Computed values

Crystal	Symmetry	Case	Functional	Remark	Local magnetic moment on the Cr atom in charge state 0, within its PAW sphere [μB]
Pb$_2$ZrTiO$_6$	R3m	chromium interstitial ($\mathrm{Cr_{i}}$)	r²SCAN	a lower state may be missing	2.55